Computed values

formula & system & functional & remark & thermodynamic threshold (T = 0 K) [eV] \\
\hline
the gas-phase ion-pair formation e⁻ + GeCl2(C2H4) → GeCl(C2H4)⁺ + Cl⁻ + e⁻ & - & B2GP-PLYP-D3(BJ)//ωB97X-D3(BJ) & not checked against measurements & 7.14 \\
gas-phase dissociative ionization e⁻ + IrCp(chd) → IrCp⁺ + chd + 2 e⁻ & chd: 1,3-cyclohexadiene & r²SCAN-D4//ωB97X-D3(BJ) & not checked against measurements & 11.42 \\
gas-phase dissociative electron attachment e⁻ + SnMe2I → SnMeI + CH3⁻ & - & ωB97M-V//ωB97X-D3(BJ) & not checked against measurements & 1.36 \\
gas-phase dissociative electron attachment e⁻ + GeMe2(tBu) → GeMe(tBu)⁻ + CH3 & - & B2GP-PLYP-D3(BJ)//ωB97X-D3(BJ) & not checked against measurements & 1.42 \\
the gas-phase dissociative electron attachment e⁻ + 4-CF3C6H4NH2 → C7H5F3N (SMILES [NH]c1ccc(C(F)(F)F)cc1) + H⁻ & parent molecule: 4-(trifluoromethyl)aniline & PBE0-D3(BJ)//ωB97X-D3(BJ) & not checked against measurements & 3.30 \\
Cl⁻ formation from gaseous GaCl(OH$_{2}$) by electron-induced ion-pair dissociation, leaving Ga(OH$_{2}$)⁺ & - & ωB97M-V//ωB97X-D3(BJ) & not checked against measurements & 6.35 \\
Br⁻ formation from gaseous CCl$_{2}$Br by electron-induced ion-pair dissociation, leaving CCl$_{2}$⁺ & - & CCSD(T)//ωB97X-D3(BJ) & not checked against measurements & 8.09 \\
AlH$_{2}$⁺ + SH + 2e⁻ channel in electron ionization of gas-phase AlH$_{2}$(SH) & - & B2GP-PLYP-D3(BJ)//ωB97X-D3(BJ) & not checked against measurements & 11.13 \\
Cl⁻ production by DEA to gas-phase Se(CF$_{3}$)Cl with Se(CF$_{3}$) as the neutral fragment & - & CCSD(T)//ωB97X-D3(BJ) & not checked against measurements & -0.97 \\
the gas-phase dissociative electron attachment e⁻ + PhEt → C8H9⁻ (SMILES C[CH]c1ccccc1) + H & parent molecule: ethylbenzene & ωB97M-V//ωB97X-D3(BJ) & not checked against measurements & 2.95 \\
gas-phase dissociative electron attachment e⁻ + Hmmp → CH3OCHC(CH3)2OH + H⁻ & parent molecule: 1-methoxy-2-methyl-2-propanol & ωB97M-V//ωB97X-D3(BJ) & not checked against measurements & 3.30 \\
gas-phase dissociative electron attachment e⁻ + SiEt2 → SiEt⁻ + C2H5 & - & PBE0-D3(BJ)//ωB97X-D3(BJ) & not checked against measurements & 1.89 \\
gas-phase dissociative electron attachment e⁻ + Hhfac → hfac + H⁻ & parent molecule: hexafluoroacetylacetone (enol), hfac: the neutral radical of the hexafluoroacetylacetonato ligand & B2GP-PLYP-D3(BJ)//ωB97X-D3(BJ) & not checked against measurements & 3.75 \\
SnCl$_{2}$⁻ formation from gaseous SnCl$_{2}$(NH$_{3}$) by electron-induced dipolar dissociation with loss of NH$_{3}$⁺ & - & CCSD(T)//ωB97X-D3(BJ) & not checked against measurements & 9.45 \\
dissociative attachment of a free electron to CFCl$_{2}$ (gas phase, products CCl$_{2}$⁻ and F) & - & CCSD(T)//ωB97X-D3(BJ) & not checked against measurements & 2.51 \\
F⁻ formation from gaseous CFBrI by electron-induced ion-pair dissociation, leaving CBrI⁺ & - & ωB97M-V//ωB97X-D3(BJ) & not checked against measurements & 9.45 \\
FeBr(CO)⁺ + CO + 2e⁻ channel in electron ionization of gas-phase FeBr(CO)$_{2}$ & - & B2GP-PLYP-D3(BJ)//ωB97X-D3(BJ) & not checked against measurements; a ground state's spin is unsure; spin-contaminated & 8.86 \\
gas-phase dissociative electron attachment e⁻ + GeCl(OMe) → GeCl⁻ + OCH3 & - & ωB97M-V//ωB97X-D3(BJ) & not checked against measurements & 2.65 \\
electron-induced ionization and fragmentation of an isolated Zr(SiH$_{3}$)$_{4}$ molecule into a rearranged Zr(SiH$_{3}$)$_{3}$⁺ ion and a neutral SiH$_{3}$ fragment (2 outgoing electrons) & - & ωB97M-V//ωB97X-D3(BJ) & not checked against measurements & 7.95 \\
O⁻ production by DEA to gas-phase B(O)H with BH as the neutral fragment & - & CCSD(T)//ωB97X-D3(BJ) & not checked against measurements & 8.05 \\
gas-phase reaction e + NCl$_{2}$Br → NCl$_{2}$ + Br⁺ + 2e & - & CCSD(T)//ωB97X-D3(BJ) & not checked against measurements & 12.72 \\
the gas-phase dissociative electron attachment e⁻ + AlMe(NMe2)2 → AlMe(NMe2) + NMe2⁻ & - & PBE0-D3(BJ)//ωB97X-D3(BJ) & not checked against measurements & 3.29 \\
the gas-phase ion-pair formation e⁻ + Ru(chd)(CO)3 → Ru(CO)3⁻ + chd⁺ + e⁻ & chd: 1,3-cyclohexadiene & B2GP-PLYP-D3(BJ)//ωB97X-D3(BJ) & not checked against measurements & 9.02 \\
gas-phase dissociative electron attachment e⁻ + SiMe(NH2) → Si(NH2) + CH3⁻ & - & r²SCAN-D4//ωB97X-D3(BJ) & not checked against measurements & 2.98 \\